Computed values

According to Boltzmann equation in r²SCAN, Lu2MoO6 (space group C2/c) has a wave-like tunneling fraction of the lattice thermal conductivity at 300 K from the Boltzmann transport equation with r2SCAN of 21.45 %, a κ$_{ph}$ anisotropy (most conductive over least conductive direction) at T = 300 K in r2SCAN of 1.4, a κ$_{lat}$ along the lowest-conductivity axis (T = 300 K, r²SCAN) of 2.21 W m⁻¹ K⁻¹, a mean fractional phonon linewidth ⟨Γ/ω⟩ at T = 300 K from r²SCAN of 2.6 % and an orientation-averaged phonon thermal conductivity at 300 K from r²SCAN Boltzmann transport calculations of 2.60 W m⁻¹ K⁻¹.
According to Boltzmann equation in r²SCAN, Zn2Pt2SnO8 (space group Cmc21) has a wave-like tunneling fraction of the lattice thermal conductivity at 300 K from the Boltzmann transport equation with r2SCAN of 3.01 %, a κ$_{ph}$ anisotropy (most conductive over least conductive direction) at T = 300 K in r2SCAN of 2.9, a κ$_{lat}$ along the lowest-conductivity axis (T = 300 K, r²SCAN) of 5.20 W m⁻¹ K⁻¹, a mean fractional phonon linewidth ⟨Γ/ω⟩ at T = 300 K from r²SCAN of 1.1 % and an orientation-averaged phonon thermal conductivity at 300 K from r²SCAN Boltzmann transport calculations of 10.68 W m⁻¹ K⁻¹.
At the Boltzmann equation in r²SCAN level, ZnGa$_2$SiAs$_4$ (space group I$\bar{4}$2m, tetragonal) shows a wave-like tunneling fraction of the lattice thermal conductivity at 300 K from the Boltzmann transport equation with r2SCAN of 0.46 %, a max-to-min anisotropy ratio of the phonon thermal conductivity at 300 K from r²SCAN BTE calculations of 1.03, a minimum over directions of the lattice thermal conductivity κ$_l$ at 300 K from r2SCAN Boltzmann transport of 24.34 W m⁻¹ K⁻¹, a ⟨Γ/ω⟩ (phonon BTE, r2SCAN, 300 K) of 0.45 % and a Tr(κ$_L$)/3 (r2SCAN, T = 300 K) of 24.8 W m⁻¹ K⁻¹.
At the Boltzmann equation in r²SCAN+rVV10 level, CuGa3As2Te2 (space group P-4m2) shows a wave-like tunneling fraction of the lattice thermal conductivity at 300 K from the Boltzmann transport equation with r2SCAN of 0.48 %, a max-to-min anisotropy ratio of the phonon thermal conductivity at 300 K from r²SCAN BTE calculations of 1.58, a minimum over directions of the lattice thermal conductivity κ$_l$ at 300 K from r2SCAN Boltzmann transport of 9.88 W m⁻¹ K⁻¹, a ⟨Γ/ω⟩ (phonon BTE, r2SCAN, 300 K) of 0.69 % and an orientation-averaged phonon thermal conductivity at 300 K from r²SCAN Boltzmann transport calculations of 13.74 W m⁻¹ K⁻¹.
According to Boltzmann equation in r²SCAN, CaPt$_3$O$_6$ (space group Immm, orthorhombic) has a wave-like tunneling fraction of the lattice thermal conductivity at 300 K from the Boltzmann transport equation with r2SCAN of 1.14 % and a ⟨Γ/ω⟩ (phonon BTE, r2SCAN, 300 K) of 0.87 %.
According to Boltzmann equation in r²SCAN, ZnSi$_2$PN$_5$ (space group P2$_1$, monoclinic) has a wave-like tunneling fraction of the lattice thermal conductivity at 300 K from the Boltzmann transport equation with r2SCAN of 1.35 %, a max-to-min anisotropy ratio of the phonon thermal conductivity at 300 K from r²SCAN BTE calculations of 1.47, a minimum over directions of the lattice thermal conductivity κ$_l$ at 300 K from r2SCAN Boltzmann transport of 14.07 W m⁻¹ K⁻¹, a ⟨Γ/ω⟩ (phonon BTE, r2SCAN, 300 K) of 0.87 %, an orientation-averaged phonon thermal conductivity at 300 K from r²SCAN Boltzmann transport calculations of 17.87 W m⁻¹ K⁻¹ and a mean phonon thermal conductivity κ$_{ph}$ at 300 K and 20 nm grain size calculated with the r2SCAN functional of 4 W m⁻¹ K⁻¹.
According to Boltzmann equation in r²SCAN, Ba$_4$ZrO$_6$ (space group R$\bar{3}$c, rhombohedral) has a wave-like tunneling fraction of the lattice thermal conductivity at 300 K from the Boltzmann transport equation with r2SCAN of 19.03 %, a max-to-min anisotropy ratio of the phonon thermal conductivity at 300 K from r²SCAN BTE calculations of 1.53, a minimum over directions of the lattice thermal conductivity κ$_l$ at 300 K from r2SCAN Boltzmann transport of 1.76 W m⁻¹ K⁻¹, a ⟨Γ/ω⟩ (phonon BTE, r2SCAN, 300 K) of 3.30 % and a Tr(κ$_L$)/3 (r2SCAN, T = 300 K) of 2.1 W m⁻¹ K⁻¹.
At the Boltzmann equation in r²SCAN level, Ca$_3$Ga$_4$O$_9$ (space group Cmm2, orthorhombic) shows a wave-like tunneling fraction of the lattice thermal conductivity at 300 K from the Boltzmann transport equation with r2SCAN of 36.00 % and a ⟨Γ/ω⟩ (phonon BTE, r2SCAN, 300 K) of 3.10 %.
According to Boltzmann equation in r²SCAN, VSe (space group P63/mmc) has a wave-like tunneling fraction of the lattice thermal conductivity at 300 K from the Boltzmann transport equation with r2SCAN of 0.88 % and a ⟨Γ/ω⟩ (phonon BTE, r2SCAN, 300 K) of 0.63 %.
At the Boltzmann equation in r²SCAN level, LiNb$_3$O$_8$ (lithium triniobate) (space group P2$_1$/c, monoclinic) shows a wave-like tunneling fraction of the lattice thermal conductivity at 300 K from the Boltzmann transport equation with r2SCAN of 25.42 %, a max-to-min anisotropy ratio of the phonon thermal conductivity at 300 K from r²SCAN BTE calculations of 1.61, a κ$_{lat}$ along the lowest-conductivity axis (T = 300 K, r²SCAN) of 2.10 W m⁻¹ K⁻¹, a ⟨Γ/ω⟩ (phonon BTE, r2SCAN, 300 K) of 3.53 % and an orientation-averaged phonon thermal conductivity at 300 K from r²SCAN Boltzmann transport calculations of 2.69 W m⁻¹ K⁻¹.
According to Boltzmann equation in r²SCAN, Na$_7$BiMg$_2$HgTeO$_{12}$ (space group C2, monoclinic) has a wave-like tunneling fraction of the lattice thermal conductivity at 300 K from the Boltzmann transport equation with r2SCAN of 24.44 %, a max-to-min anisotropy ratio of the phonon thermal conductivity at 300 K from r²SCAN BTE calculations of 1.33, a minimum over directions of the lattice thermal conductivity κ$_l$ at 300 K from r2SCAN Boltzmann transport of 1.54 W m⁻¹ K⁻¹, a mean fractional phonon linewidth ⟨Γ/ω⟩ at T = 300 K from r²SCAN of 3.3 % and a Tr(κ$_L$)/3 (r2SCAN, T = 300 K) of 1.79 W m⁻¹ K⁻¹.
According to Boltzmann equation in r²SCAN, Be2GeO4 (space group I-4) has a wave-like tunneling fraction of the lattice thermal conductivity at 300 K from the Boltzmann transport equation with r2SCAN of 0.17 %, a max-to-min anisotropy ratio of the phonon thermal conductivity at 300 K from r²SCAN BTE calculations of 1.14, a minimum over directions of the lattice thermal conductivity κ$_l$ at 300 K from r2SCAN Boltzmann transport of 51.92 W m⁻¹ K⁻¹, a ⟨Γ/ω⟩ (phonon BTE, r2SCAN, 300 K) of 0.40 % and an orientation-averaged phonon thermal conductivity at 300 K from r²SCAN Boltzmann transport calculations of 56.66 W m⁻¹ K⁻¹.